We ran HSE06 on Sc₆CuTeSe (P6̄, no. 174) and found that its calculated band gap is 0.00 eV. We ran TASK on intermetallic Mn₆Zn₇ (R3̄m, no. 166) (remark: not the ground state) and found that its calculated band gap is 0.00 eV. When Ag3PSe4 (Pmn21) is calculated with AM05, the formation energy is -0.03 eV/atom. We ran PBEsol on V₃WSi₂C₆ (P3m1, no. 156) (P3m1 configuration, 8% heteroatomic pairs) and found that its volume is 11.2 Å³/atom. When intermetallic Nb₃V₅Pt (Imm2, no. 44) is calculated with r2SCAN, the density is 8.903 g/cm³, the mean distance to the nearest neighbour is 2.638 Å, the lattice constant a is 3.182 Å, the lattice constant b is 9.176 Å, the lattice constant c is 9.307 Å and the mean distance from the Pt site to its 14 nearest neighbours is 2.896 Å. When GaB₃N₄ (Imm2, no. 44) (at a pressure of 4 GPa) is calculated with r2SCAN+D3(BJ), the lattice constant a is 2.632 Å, the lattice constant b is 12.30 Å, the lattice constant c is 4.725 Å, the density is 3.434 g/cm³, the mean distance to the nearest neighbour is 1.495 Å and the shortest distance from B to its first shell of neighbours is 1.345 Å. We ran PBEsol on YF3 (P63/mmc) and found that its formation energy is -4.09 eV/atom. When YF3 (Pnma) is measured, the formation enthalpy is -1718.8 kJ/mol (298 K). We ran PBEsol on intermetallic RuPtPdCu (F4̄3m, no. 216) and found that its formation energy is 0.27 eV/atom.